Computed values

| compound | symmetry | system | functional | remark | result |
|---|---|---|---|---|---|
| pentatungsten trisilicide | I4/mcm | migration of a lattice W atom into a neighboring V_W site, 2.47 Å jump with fractional vector 0, 0, -0.5, from the 4b W site to an equivalent one | RPBE | not checked against measurements | saddle-point energy relative to the initial state 2.72 eV |
| electron-induced heterolytic cleavage MgI(OH) → Mg(OH)⁺ + I⁻ in the gas phase | - | - | r²SCAN-D4//ωB97X-D3(BJ) | not checked against measurements | thermodynamic threshold energy at 0 K 7.88 eV |
| chlorinated (-111) facet of m-HfO2 carrying 9.2 Cl per square nanometre | - | reaction Hf* + 4 Cl* + CH4(g) → Hf vacancy + HfCl3(CH3)(g) + HCl(g) at a top Hf atom (originally bonded to 4 O and 3 Cl), 1.31 nm² cell | rev-vdW-DF2//r²SCAN+rVV10 | r2SCAN+rVV10 missed its lab check on which materials etch; includes the strain of a crowded layer; may include a rearrangement of the surface | overall ΔE per removed atom 2.81 eV |
| an isolated pair of neutral Ar and Ba atoms | - | lowest electronic state found, relative to the separate atoms | scalar-relativistic Hartree-Fock | not checked against measurements | V(r = 0.6 Å) 1010.7 eV; V(r = 0.7 Å) 618.0 eV; V(r = 0.8 Å) 406.5 eV; V(r = 0.9 Å) 279.9 eV; V(r = 1 Å) 197.4 eV; V(r = 1.1 Å) 138.8 eV |
| 0.25 ML O(hcp)/Ru(0001)-(2×2) | - | surface Ru atom (bonded to 9 Ru, and to N of the adsorbate; 1.2 Å below the adsorbate-free surface's top heavy atom) beside intact adsorbed tBuNH2, coverage 0.99 per nm² | r²SCAN on r²SCAN+rVV10 geometries | - | ground-state Bader charge of Ru 0.13 e; Bader charge on core-ionised Ru, counting the hole's positive charge -0.16 e |
| ordered In0.125Al0.875N | Cm | point defect Nb_In, an ordered alloy, with the pure elements as reservoirs | rev-vdW-DF2 with HSE06 band edges | not checked against measurements | energy of defect formation with the Fermi level at the gap centre -1.54 eV; defect charge state q (E_F at midgap) 2 e |
| Al3Y | P6_3/mmc | Al_Y-V_Y pair | PBEsol | not checked against measurements | binding energy (Y vacancy and Al on Y's site, > 0 is attractive) 0.13 eV |
| Ni5Al3 | Cmmm | 0.2 at.% excess Ni, with the a axis shorter than b | RPBE + dilute-defect thermodynamics | the same calculation in r2SCAN missed its lab check on diffusion in compounds | effective activation energy of Al vacancy diffusion along the c axis at 300 °C (formation + migration) 2.30 eV; effective activation energy of Ni vacancy diffusion along the c axis at 300 °C (formation + migration) 2.77 eV; effective activation energy for diffusion along c via the Al antisite-vacancy pair at 300 °C (formation + migration) 3.56 eV; effective diffusion activation energy, interstitial Ni, c direction, 300 °C, including formation and migration contributions 3.60 eV |
| formation of Al(CH3CH(CH2)CH3)2* and CH3CH(CH2)CH3* from Al(CH3CH(CH2)CH3)3* on the IrAl(110) slab with both Al and Ir in the terminating layer | - | - | RPBE//rev-vdW-DF2 | this method puts whole depositions too far uphill | energy of reaction with all species adsorbed separately -1.08 eV |
| gaseous MoCl(CO)4⁺ | - | singlet, cation of: tetracarbonylchloromolybdenum | ωB97X-D3(BJ) | a ground state's spin is unsure | Hirshfeld charge of the molybdenum atom 0.58 e; Hirshfeld charge of the chlorine atom -0.08 e; least positive Hirshfeld partial charge among the CO ligands 0.12 e; most positive carbonyl ligand charge (Hirshfeld) 0.14 e |
| the aqueous oxidation of the Si-Si bond of SiH2-SiH2 in the ring SiH2(SiH2)3 (a cluster model of amorphous silicon) by HO2⁻ | - | 3 further explicit waters, etchant at 1 mol/L, multistep oxidation | r²SCAN-D4/SMD//B3LYP-D4 | this method missed its lab check | free energy of activation ΔG_act (25 °C, max. rise from reactants or any prior minimum, even off-path) 31.5 kJ/mol; log10 of the reaction rate per bond in 1/s from the Eyring equation at 25 °C with 1 M etchant 7.3 |
| amorphous In-Ga oxide (In:Ga = 1:5) | - | In atom (neighbours O at 2.07, 2.10, 2.11, 2.12 and 2.39 Å; nearest metal Ga at 3.08 Å; 6.15 Å from the defect) at an O vacancy holding one H (charge 0; as H on metal; the missing O was bonded to 3 Ga; nearest metals Ga at 1.8 Å, Ga at 2.0 Å, Ga at 2.7 Å, Ga at 3.1 Å and Ga at 3.4 Å) | r2SCAN | a learned potential made the glass; this form is never the stable one in HSE06 | s-orbital spin population in the atom's PAW sphere 0.006 electrons; p component of the local spin magnetization in the PAW sphere 0.000 electrons; n_d↑ − n_d↓ in the atom's PAW sphere 0.001 electrons |
| Σ17 (334)/[1-10] symmetric tilt GB in B1-TiN | - | - | PBEsol | not checked against measurements | separation energy 4.26 J m-2 |
| the gas-phase reaction AlH2(MeCp) → AlH3 + cyclo[C(CH2)CHCHCHCH] | - | - | ωB97M-V//PBE0-D3(BJ) | this method missed its lab check | reaction enthalpy at 298 K 209.8 kJ/mol |
| *CH2CC → *CHCC + *H on the Co/Si-terminated CoSi(100) facet | - | - | r²SCAN+rVV10//rev-vdW-DF2 | the same calculation in rev-vdW-DF2 missed its lab check; the slab's lower magnetic state isn't used | activation energy (E_a) relative to the adsorbed reactant state 0.87 eV |
| W (110), bare | - | reaction Si(nBu)(OH)3 → C4H11O3Si* + H* (by O-H scission; Si(nBu)(OH)3 = butyltrihydroxysilane), 1.13 nm² cell, gas at 10 Pa | transition-state theory on optB88-vdW//r²SCAN+rVV10 | r2SCAN+rVV10 missed its lab check on sticking probabilities; the adsorbed molecule has a nearly broken bond; with estimated vibrations | Arrhenius activation energy of the surface reaction starting from the adsorbed state at 250 °C 0.47 eV; log10 k_fwd (k_fwd in s⁻¹, adsorbed reactant) at 250 °C 8.9 |
| Rh single atom on defective free-standing 1H-WS2 monolayer with a seven-atom vacancy (1 W + its 6 S neighbours) | - | - | RPBE on r²SCAN+rVV10 geometries | the same calculation in r2SCAN+rVV10 missed its lab check; the empty opening is metastable | maximum binding energy over all sites, relative to the free atom (positive = bound) 6.45 eV; ΔE_min (ref. adatom on pristine sheet) -4.40 eV |
| bare (110)-oriented molybdenum surface | - | Ru atom (in C5H5Ru; bonded to 5 C, and to 4 Mo of the surface) of the adsorbed product of the step RuCp2 → Ru(C5H5)* + C5H5*, coverage 0.89 per nm² | r²SCAN+rVV10 | the product may have lower forms | distance from Ru to its nearest bonded C neighbour 2.30 angstrom; largest bond length d(Ru–C) 2.34 angstrom; shortest Ru–Mo bond length to the surface 2.41 angstrom; longest Ru–Mo bond length to the surface 2.87 angstrom; height above the topmost non-hydrogen atom of the adsorbate-free surface 1.9 angstrom |
| Cu (111), bare | - | reaction C4H10N* + H2 → BuNH2 + H* at a full inhibitor layer of butylamine (bound by BuNH2 → C4H10N* + ½ H2; 6.1 per nm²), 1.48 nm² cell | r²SCAN+rVV10 | an unconfirmed saddle; the saddle may be that of another motion | Bader charge of the reacting N atom at the transition state -1.13 e |
| homonuclear pair of neutral bromine atoms in isolation | - | lowest electronic state found, relative to the separate atoms | scalar-relativistic ωB97M-V | not checked against measurements | V(r = 0.7 Å) 616.0 eV; V(r = 0.8 Å) 370.0 eV; V(r = 0.9 Å) 235.3 eV; V(r = 1 Å) 154.7 eV; V(r = 1.1 Å) 102.6 eV; V(r = 1.2 Å) 67.60 eV |
| polar orthorhombic (Pca21) ZrO2 with Si on 6.25% of the cation sites | - | (001) film at -1% biaxial strain, one quasi-random Zr30Si2O64 cell | PBEsol | not checked against measurements | lattice parameter a 5.237 angstrom; cell parameter b 4.988 angstrom; c-axis lattice constant 5.081 angstrom |
| amorphous-phase Ga2O3 | - | Ga atom (bonded to 4 O; 3.82 Å from the defect) at an O vacancy (charge 0; the missing O was bonded to 4 Ga; nearest metals Ga at 1.4 Å, Ga at 2.0 Å, Ga at 2.1 Å, Ga at 2.2 Å and Ga at 3.4 Å) | r2SCAN | such values missed their lab check; a learned potential made the glass | C_Q(⁷¹Ga) 23.2 MHz; quadrupolar asymmetry 0.16 |
| second transition state of W-O bond breaking during aqueous etching of WO3 with HF (modeled by the WO2(OH)-OWO2OH cluster) | - | 3 further explicit waters, etchant at 1 mol/L, a path on which the metal first binds the new group; at this point: W-O breaks | B3LYP-D4/C-PCM | - | r(W–O_leaving) 3.068 angstrom; magnitude of the unstable-mode frequency 82 cm-1 |
| the first intermediate in the aqueous cleavage of the B-N bond of B(OH)2-NHBH2 (a cluster model of boron nitride) by H3PO4 | - | 3 further explicit waters, etchant at 1 mol/L, associative path; at this point: adduct | B3LYP-D4/C-PCM | - | r(B–N_leaving) 1.528 angstrom |